compound	method	remark	result
Im-3m Mo(110) on I-42d AgGaS2(110)	r²SCAN+rVV10 with HSE06 band edges	this method failed a lab check: a barrier's change between two metals on one substrate	electron barrier 0.28 eV; hole barrier 1.99 eV
R32 Ni3Se2(10-11) on F-43m CdTe(100)	r²SCAN+rVV10 with HSE06 band edges	this method failed a lab check: a barrier's change between two metals on one substrate	electron barrier 0.64 eV; hole barrier 0.65 eV
Zn<sub>0.9</sub>Hf<sub>0.1</sub>O<sub>0.67</sub>N<sub>0.29</sub>/gallium nitride interface	r²SCAN with hybrid band edges	a learned potential made the glass; this method failed a lab check: barrier for electrons	electron barrier -0.664 eV
Al<sub>0.9</sub>Lu<sub>0.1</sub>O<sub>1.5</sub>/gallium nitride interface	r²SCAN with hybrid band edges	a learned potential made the glass; this method failed a lab check: barrier for electrons	electron barrier 2.383 eV